According to PBE, the (010) surface of Ge2BiSbTe5 (Cm) (9.3 Å film) has a mean distance to the nearest neighbour of 2.825 Å, a distance between the film's outermost nuclei of 6.482 Å and a shortest distance between two atoms of 2.734 Å.
At the PBEsol level, the (010) surface of PdSe2 (Pa-3) (6.3 Å film) shows a mean distance to the nearest neighbour of 2.464 Å, a distance between the film's outermost nuclei of 4.632 Å and a shortest distance between two atoms of 2.438 Å.
According to PBE+D3(BJ), an atomically thin sheet of ordered In₀.₅Ga₀.₅Se (Pm, No. 6) (1 layer) has a mean distance to the nearest neighbour of 2.514 Å, a height between the outermost atoms of 5.157 Å, a lattice constant a of 3.879 Å and a lattice constant b of 6.744 Å.
At the PBE level, the (11-20) surface of SrGaAl2Si (P-3m1) (4.2 Å film) shows a mean distance to the nearest neighbour of 2.663 Å, a distance between the film's outermost nuclei of 2.440 Å and a shortest distance between two atoms of 2.458 Å.
At the PBEsol level, a (100)-oriented surface of GeSi₂N₄ (P2₁/m, No. 11) (13.5 Å film) shows a mean distance to the nearest neighbour of 1.736 Å, a distance between the film's outermost nuclei of 12.92 Å and a shortest distance between two atoms of 1.639 Å.
According to PBEsol, a (100)-oriented surface of ordered Ta₀.₅Nb₀.₅N (Imm2, No. 44) (8.7 Å film) has a mean distance to the nearest neighbour of 2.105 Å, a distance between the film's outermost nuclei of 7.073 Å and a shortest distance between two atoms of 1.966 Å.
At the PBE+D3(BJ) level, an atomically thin sheet of niobium diselenide (NbSe₂) (P6₃/mmc, No. 194) (3 layers) shows a mean distance to the nearest neighbour of 2.591 Å, a height between the outermost atoms of 15.60 Å and a mean spacing of the layers of 6.111 Å.
At the PBEsol level, a (100)-oriented surface of barium zinc oxysulfide (BaZnOS) (Cmcm, No. 63) (7.8 Å film) shows a mean distance to the nearest neighbour of 2.211 Å, a distance between the film's outermost nuclei of 5.927 Å and a shortest distance between two atoms of 1.847 Å.
At the PBEsol level, a (010)-oriented surface of ordered Zr₀.₅Ti₀.₅Si₀.₅Ge₀.₅ (P2₁/m, No. 11) (5.6 Å film) shows a mean distance to the nearest neighbour of 2.533 Å, a distance between the film's outermost nuclei of 4.082 Å and a shortest distance between two atoms of 2.369 Å.
According to PBEsol, a (11-20)-oriented surface of Li-Cd-Sn compound LiCdSn (P6₃/mmc, No. 194) (4.8 Å film) has a mean distance to the nearest neighbour of 2.916 Å, a distance between the film's outermost nuclei of 2.703 Å and a shortest distance between two atoms of 2.834 Å.
At the PBE level, a (10-10)-oriented surface of ordered In₀.₅Al₀.₅N (R-3m, No. 166) (3.6 Å film) shows a mean distance to the nearest neighbour of 1.876 Å, a distance between the film's outermost nuclei of 3.773 Å and a shortest distance between two atoms of 1.650 Å.
At the PBEsol level, a (010)-oriented surface of CSi₇ (Cm, No. 8) (7.3 Å film) shows a mean distance to the nearest neighbour of 2.094 Å, a distance between the film's outermost nuclei of 6.655 Å and a shortest distance between two atoms of 1.805 Å.
At the r2SCAN level, a (100)-oriented surface of CuZrSiAs (P4/nmm, No. 129) (7.3 Å film) shows a mean distance to the nearest neighbour of 2.486 Å, a distance between the film's outermost nuclei of 6.002 Å and a shortest distance between two atoms of 2.368 Å.
According to PBEsol, a (110)-oriented surface of Ag-Co-Al compound AgCoAl (I4mm, No. 107) (12.2 Å film) has a mean distance to the nearest neighbour of 2.452 Å, a distance between the film's outermost nuclei of 10.37 Å and a shortest distance between two atoms of 2.279 Å.
At the PBE level, a (010)-oriented surface of lanthanum tantalate (LaTaO₄) (Cmc2₁, No. 36) (7.5 Å film) shows a mean distance to the nearest neighbour of 2.032 Å, a distance between the film's outermost nuclei of 5.701 Å and a shortest distance between two atoms of 1.879 Å.
At the PBE level, a (001)-oriented surface of bcc iron (8.5 Å film) shows a mean distance to the nearest neighbour of 2.466 Å, a distance between the film's outermost nuclei of 7.224 Å and a shortest distance between two atoms of 2.456 Å.
According to PBE, a (0001)-oriented surface of Nb-W compound NbW₄ (R-3m, No. 166) (9.3 Å film) has a mean distance to the nearest neighbour of 2.621 Å, a distance between the film's outermost nuclei of 7.777 Å and a shortest distance between two atoms of 2.524 Å.
According to PBEsol, a (001) film of Sr2CuO4 (about 12 Å thick (on the ordered crystal's own axes), with Pb for the outermost Sr) has a mean distance to the nearest neighbour of 2.072 Å, a height between the outermost atoms of 9.834 Å and a distance from a replaced site to the nearest atom of the rest of the film of 2.537 Å.
According to PBE, a (10-10)-oriented surface of 1T-nickel ditelluride (6.6 Å film) has a mean distance to the nearest neighbour of 2.542 Å, a distance between the film's outermost nuclei of 5.292 Å and a shortest distance between two atoms of 2.539 Å.
According to PBE, a (110)-oriented surface of Na-Y-Ag-In compound NaYAgIn (P4mm, No. 99) (5.1 Å film) has a mean distance to the nearest neighbour of 3.027 Å, a distance between the film's outermost nuclei of 3.682 Å and a shortest distance between two atoms of 2.908 Å.
At the PBE level, a (11-20)-oriented surface of Al₃GaN₃P (P3m1, No. 156) (8.2 Å film) shows a mean distance to the nearest neighbour of 1.928 Å, a distance between the film's outermost nuclei of 8.186 Å and a shortest distance between two atoms of 1.785 Å.
At the PBEsol level, a (110)-oriented surface of indium (In) (Im-3m, No. 229) (10.5 Å film) shows a mean distance to the nearest neighbour of 3.155 Å, a distance between the film's outermost nuclei of 7.675 Å and a shortest distance between two atoms of 3.128 Å.
According to PBE, a (11-20)-oriented surface of titanium niobium nitride (TiNbN₂) (P-6m2, No. 187) (4.4 Å film) has a mean distance to the nearest neighbour of 1.990 Å, a distance between the film's outermost nuclei of 2.828 Å and a shortest distance between two atoms of 1.940 Å.
At the r2SCAN level, a (11-20)-oriented surface of Ba₂PCl (R-3m, No. 166) (4.6 Å film) shows a mean distance to the nearest neighbour of 2.982 Å, a distance between the film's outermost nuclei of 1.992 Å and a shortest distance between two atoms of 2.957 Å.
According to PBE, a (10-10)-oriented surface of wurtzite gallium phosphide (6.7 Å film) has a mean distance to the nearest neighbour of 2.321 Å, a distance between the film's outermost nuclei of 4.952 Å and a shortest distance between two atoms of 2.280 Å.
According to r2SCAN, the (11-20) surface of CoNiGeSi3 (R3m) (3.8 Å film) has a mean distance to the nearest neighbour of 2.290 Å, a distance between the film's outermost nuclei of 2.111 Å and a shortest distance between two atoms of 2.255 Å.
According to PBE+D3(BJ), an atomically thin sheet of zirconium ditelluride (ZrTe₂) (P-3m1, No. 164) (4 layers) has a mean distance to the nearest neighbour of 2.883 Å, a height between the outermost atoms of 23.32 Å and a mean spacing of the layers of 6.550 Å.
At the rev-vdW-DF2 level, an atomically thin sheet of 2H-molybdenum ditelluride (P6₃/mmc, No. 194) (1 layer) shows a mean distance to the nearest neighbour of 2.727 Å, a height between the outermost atoms of 3.622 Å and a lattice constant a of 3.532 Å.
According to LDA, the (11-20) surface of Hg2STe (R3m) (8.7 Å film) has a mean distance to the nearest neighbour of 2.540 Å, a distance between the film's outermost nuclei of 7.444 Å and a shortest distance between two atoms of 2.470 Å.
According to PBEsol, a (101)-oriented surface of dinickel boride (Ni₂B) (I4/mcm, No. 140) (8.0 Å film) has a mean distance to the nearest neighbour of 2.036 Å, a distance between the film's outermost nuclei of 6.743 Å and a shortest distance between two atoms of 1.992 Å.
At the PBEsol level, the (010) surface of Au2Ag (Immm) (8.2 Å film) shows a mean distance to the nearest neighbour of 2.842 Å, a distance between the film's outermost nuclei of 6.063 Å and a shortest distance between two atoms of 2.823 Å.
At the PBEsol level, a (100)-oriented surface of Li-Sc compound LiSc (P4/nmm, No. 129) (4.8 Å film) shows a mean distance to the nearest neighbour of 2.951 Å, a distance between the film's outermost nuclei of 4.479 Å and a shortest distance between two atoms of 2.740 Å.